We ran HSE06 on interstitial oxygen near the interface between amorphous Al2O3 and the underlying amorphous InGaZn4O7 (a-Al2O3, distance to interface 2 = 1.4 Å, q = +1: bonds to 2 Al + 1 In, q = -2: bonds to 2 Al + 1 In) (remark: one site in one model; the glass itself may hold the carrier; the defect moves or rebonds away from this site; this method missed its lab check; includes rebonding) and found that its vertical level above valence band of amorphous InGaZn4O7 (charge +1 to 0) is 2.71 eV, its relaxation energy after the vertical transition (charge +1 to 0) is 1.86 eV and its mass-weighted displacement ΔQ between the charge states (+1/0) is 5.1 amu^½ Å.